DFT results

An O atom (neighbours Ga at 1.93 Å (which has 4 O), Zn at 1.98 Å (5 O), Zn at 2.14 Å (4 O), In at 2.15 Å (6 O)) in InGaZnO₄ in the amorphous state (defect-free, melt-quenched sample 3, broadened by 1 eV, energy scale aligned to the experimental peak of ZnO) was studied in r2SCAN with a full core hole (remark: such values missed their lab check; a learned potential made the glass), where its onset of the O K-edge absorption (where the cross-section reaches 0.25 Mb) equals 532.49 eV, its centroid of the O K-edge absorption (over 528 to 548 eV) equals 538.37 eV, its peak energy of the O K-edge absorption (1st of 3 peaks) equals 534.5 eV, its peak energy of the O K-edge absorption (2nd of 3 peaks) equals 539.4 eV and its peak energy of the O K-edge absorption (3rd of 3 peaks) equals 545.0 eV.
Within LAK with a full core hole on r2SCAN geometries, an O atom (of a hydroxyl; neighbours Ga at 1.86 Å (which has 4 O), In at 2.13 Å (5 O); H at 0.973 Å; 0.97 Å from the defect) at interstitial H (charge +1; as a hydroxyl; nearest metals Ga at 2.3 Å, Zn at 2.7 Å, In at 2.7 Å, Ga at 2.9 Å and In at 2.9 Å) in a-InGaZnO (In:Ga:Zn = 1:3:2) (spectrum broadened by 1 eV, photon energies calibrated using the experimental ZnO peak) (remark: such values missed their lab check; a learned potential made the glass) is found to have an onset of the O K-edge absorption (where the cross-section reaches 0.25 Mb) of 534.29 eV, a centroid of the O K-edge absorption (over 528 to 548 eV) of 539.36 eV and a peak energy of the O K-edge absorption (the only peak) of 536.9 eV.
An O atom (neighbours In at 2.01 Å (which has 5 O), In at 2.06 Å (5 O), In at 2.12 Å (6 O); 2.94 Å from the defect) at an O vacancy (charge +2; the missing O was bonded to 4 In; nearest metals In at 2.5 Å, In at 2.6 Å, In at 2.6 Å, In at 2.8 Å and In at 3.3 Å) in In₂O₃ in the amorphous state (spectrum broadened by 1 eV, photon energies calibrated using the experimental ZnO peak) was studied in LAK with a full core hole on r2SCAN geometries (remark: such values missed their lab check; a learned potential made the glass), where its onset of the O K-edge absorption (where the cross-section reaches 0.25 Mb) equals 531.32 eV, its centroid of the O K-edge absorption (over 528 to 548 eV) equals 538.44 eV, its peak energy of the O K-edge absorption (1st of 4 peaks) equals 533.6 eV, its peak energy of the O K-edge absorption (2nd of 4 peaks) equals 537.3 eV, its peak energy of the O K-edge absorption (3rd of 4 peaks) equals 539.9 eV and its peak energy of the O K-edge absorption (4th of 4 peaks) equals 547.4 eV.
An O atom (neighbours Ga at 1.91 Å (which has 5 O), In at 2.09 Å (5 O), In at 2.35 Å (6 O), In at 2.40 Å (6 O); 2.88 Å from the defect) at an O vacancy (charge +2; the missing O was bonded to 2 In and 1 Ga; nearest metals In at 2.1 Å, Ga at 2.4 Å, In at 2.8 Å, In at 3.1 Å and In at 3.5 Å) in a-InGaO (In:Ga = 3:1) (spectrum broadened by 1 eV, photon energies calibrated using the experimental ZnO peak) was studied in r2SCAN with a full core hole (remark: such values missed their lab check; a learned potential made the glass; includes a lasting rearrangement of the glass), where its onset of the O K-edge absorption (where the cross-section reaches 0.25 Mb) equals 531.74 eV, its centroid of the O K-edge absorption (over 528 to 548 eV) equals 538.32 eV, its peak energy of the O K-edge absorption (1st of 5 peaks) equals 533.5 eV, its peak energy of the O K-edge absorption (2nd of 5 peaks) equals 535.2 eV, its peak energy of the O K-edge absorption (3rd of 5 peaks) equals 538.5 eV and its peak energy of the O K-edge absorption (4th of 5 peaks) equals 541.9 eV.